| formula | symmetry | case | method | remark | result | measured |
|---|---|---|---|---|---|---|
| Sb2Se2Te | R3m, rhombohedral | nanosheet, number of layers: 2 | HSE06@PBE | doubtful | electron affinity (EA) 4.93 eV | - |
| Mo2SeTe3 | P21/m | sheet, 2 layers | DFT (PBEsol) | - | calculated Eg 0.83 eV | - |
| In2GaSb3 | P3m1 | (11-20) surface, 9.0 Å film | DFT (PBEsol) | - | electron affinity (EA) 3.96 eV | - |
| Hf2N2ClBr | R3m | sheet, 3 layers | PBE+D3(BJ) | - | average nearest-neighbour interatomic distance 2.343 Å; separation of the outermost nuclei along the surface normal 25.31 Å; avg. interlayer spacing 9.465 Å | - |
| PdNi2 | P-3m1, trigonal | - | DFT (PBE) | - | D(E) averaged from about 0.2 eV below to about 0.2 eV above EF 1.693 states/eV per atom; mean Fermi speed 2.491 10⁵ m/s; spin polarisation of the electronic states near the Fermi level -77.17 %; shear modulus (VRH average) 75.92 GPa; VRH-averaged elastic modulus E 199.7 GPa; C11 295.1 GPa | - |
| cotunnite-type calcium hydride | Pnma, orthorhombic | lanthanum at the calcium position, 1 in every 8 substituted | HSEsol | - | calculated largest energy gap near the Fermi level 3.132 eV; calculated gap between the highest occupied and lowest unoccupied levels 0.000 eV | - |
| Sb2SeSI2 | Pmc21, orthorhombic | - | GLLB-SC | doubtful | hole eff. mass (directional harmonic avg.) 0.841 m_0 | - |
| hcp cadmium | - | - | DFT (PBEsol) | - | lattice parameter along the a axis 2.939 Å; c lattice constant 5.660 Å; crystallographic density Dx 8.816 g cm⁻³; average nearest-neighbour interatomic distance 2.939 Å; shortest interatomic distance 2.939 Å | a = 2.98, c = 5.62 Å (hcp, 298 K), density 8.65 g/cm³ (hexagonal, 298 K) |